Formula  Space group  Theory  Result
C$_{12}$H$_{18}$Mn$_{3}$N$_{4}$O$_{18}$  P$\bar{1}$  r²SCAN+U+rVV10  electron density-of-states effective mass 5.6 m_0; effective conduction band density of states (300 K) 3.4e+20 cm⁻³; energy separation to the next conduction band of the same spin 0.14 eV; energy of the opposite-spin conduction band minimum above the CBM 0.01 eV; hole effective mass 7.6 m_0; DOS effective mass m*$_{DOS}$ (holes) 5.8 m_0
Sr$_{2}$NF (strontium nitride fluoride)  Fd$\bar{3}$m  r²SCAN  electron density-of-states effective mass 0.41 m_0; effective conduction band density of states (300 K) 6.5e+18 cm⁻³; gap to the next-higher conduction band 0.44 eV; hole effective mass 12 m_0; DOS effective mass m*$_{DOS}$ (holes) 21 m_0; valence band effective density of states N$_{v}$ at 300 K 2.4e+21 cm⁻³
CdNi$_{2}$Cl$_{6}$  P$\bar{3}$1m  r²SCAN+U+rVV10  electron density-of-states effective mass 30 m_0; effective conduction band density of states (300 K) 4.1e+21 cm⁻³; energy separation to the next conduction band of the same spin 0.00 eV; hole effective mass 3.7 m_0; DOS effective mass m*$_{DOS}$ (holes) 7.5 m_0; valence band effective density of states N$_{v}$ at 300 K 5.1e+20 cm⁻³
LiSrTiF$_{6}$  Cc  r²SCAN+U  electron density-of-states effective mass 33 m_0; effective conduction band density of states (300 K) 4.8e+21 cm⁻³; energy separation to the next conduction band of the same spin 0.00 eV; energy of the opposite-spin conduction band minimum above the CBM 0.65 eV; DOS effective mass m*$_{DOS}$ (holes) 37 m_0; valence band effective density of states N$_{v}$ at 300 K 5.7e+21 cm⁻³
AuCrS4  P2/m  r²SCAN  electron density-of-states effective mass 1.3 m_0; effective conduction band density of states (300 K) 3.6e+19 cm⁻³; energy separation to the next conduction band of the same spin 0.04 eV; hole effective mass 0.59 m_0; DOS effective mass m*$_{DOS}$ (holes) 0.60 m_0; valence band effective density of states N$_{v}$ at 300 K 1.2e+19 cm⁻³
NaVO(PO4)  P21/c  r²SCAN+U  electron density-of-states effective mass 7.8 m_0; effective conduction band density of states (300 K) 5.5e+20 cm⁻³; energy separation to the next conduction band of the same spin 0.00 eV; hole effective mass 5.1 m_0; DOS effective mass m*$_{DOS}$ (holes) 11 m_0; valence band effective density of states N$_{v}$ at 300 K 8.9e+20 cm⁻³
Mn$_{2}$(PO$_{4}$)Cl  Pna2$_{1}$  r²SCAN+U  electron density-of-states effective mass 0.46 m_0; effective conduction band density of states (300 K) 7.8e+18 cm⁻³; energy separation to the next conduction band of the same spin 0.63 eV; hole effective mass 22 m_0; DOS effective mass m*$_{DOS}$ (holes) 14 m_0; valence band effective density of states N$_{v}$ at 300 K 1.3e+21 cm⁻³
C$_{10}$H$_{22}$MgN$_{4}$O$_{16}$P$_{4}$  P$\bar{1}$  r²SCAN+rVV10  electron density-of-states effective mass 13 m_0; effective conduction band density of states (300 K) 1.1e+21 cm⁻³; gap to the next-higher conduction band 0.14 eV; hole effective mass 7.1 m_0; DOS effective mass m*$_{DOS}$ (holes) 8.0 m_0; valence band effective density of states N$_{v}$ at 300 K 5.7e+20 cm⁻³
Cr$_{2}$S$_{3}$ (chromium(III) sulfide)  P$\bar{1}$  r²SCAN  electron density-of-states effective mass 3.4 m_0; effective conduction band density of states (300 K) 1.6e+20 cm⁻³; energy separation to the next conduction band of the same spin 0.25 eV; hole effective mass 1.7 m_0; DOS effective mass m*$_{DOS}$ (holes) 3.9 m_0; valence band effective density of states N$_{v}$ at 300 K 1.9e+20 cm⁻³
Li$_{5}$RhO$_{4}$  P2/m  r²SCAN  electron density-of-states effective mass 6.6 m_0; effective conduction band density of states (300 K) 4.2e+20 cm⁻³; gap to the next-higher conduction band 0.24 eV; hole effective mass 3.4 m_0; DOS effective mass m*$_{DOS}$ (holes) 4.3 m_0; valence band effective density of states N$_{v}$ at 300 K 2.2e+20 cm⁻³
ThHTeI  R3m  r²SCAN+rVV10  electron density-of-states effective mass 1.1 m_0; effective conduction band density of states (300 K) 2.9e+19 cm⁻³; gap to the next-higher conduction band 0.46 eV; hole effective mass 0.99 m_0; DOS effective mass m*$_{DOS}$ (holes) 4.1 m_0; valence band effective density of states N$_{v}$ at 300 K 2.1e+20 cm⁻³
NaAg$_{2}$SbCl$_{8}$  P$\bar{1}$  r²SCAN+rVV10  electron density-of-states effective mass 2.7 m_0; effective conduction band density of states (300 K) 1.1e+20 cm⁻³; gap to the next-higher conduction band 3.50 eV; hole effective mass 7.9 m_0; DOS effective mass m*$_{DOS}$ (holes) 11 m_0; valence band effective density of states N$_{v}$ at 300 K 8.8e+20 cm⁻³
YAuOSe  P4/nmm  r²SCAN  electron density-of-states effective mass 0.23 m_0; effective conduction band density of states (300 K) 2.7e+18 cm⁻³; gap to the next-higher conduction band 2.55 eV; hole effective mass 0.71 m_0; DOS effective mass m*$_{DOS}$ (holes) 2.5 m_0; valence band effective density of states N$_{v}$ at 300 K 9.7e+19 cm⁻³
Ag$_{2}$CuCl$_{2}$F  Cmc2$_{1}$  r²SCAN+rVV10  electron density-of-states effective mass 0.83 m_0; effective conduction band density of states (300 K) 1.9e+19 cm⁻³; gap to the next-higher conduction band 2.33 eV; hole effective mass 8.7 m_0; DOS effective mass m*$_{DOS}$ (holes) 14 m_0; valence band effective density of states N$_{v}$ at 300 K 1.3e+21 cm⁻³
CuCd$_{2}$GaS$_{4}$  Cm  r²SCAN  electron density-of-states effective mass 0.15 m_0; effective conduction band density of states (300 K) 1.4e+18 cm⁻³; gap to the next-higher conduction band 1.34 eV; hole effective mass 0.96 m_0; DOS effective mass m*$_{DOS}$ (holes) 2.3 m_0; valence band effective density of states N$_{v}$ at 300 K 8.6e+19 cm⁻³
K2TlPaS4  P2/m  r²SCAN+rVV10  electron density-of-states effective mass 12 m_0; effective conduction band density of states (300 K) 1e+21 cm⁻³; gap to the next-higher conduction band 0.04 eV; hole effective mass 0.78 m_0; DOS effective mass m*$_{DOS}$ (holes) 1.0 m_0; valence band effective density of states N$_{v}$ at 300 K 2.5e+19 cm⁻³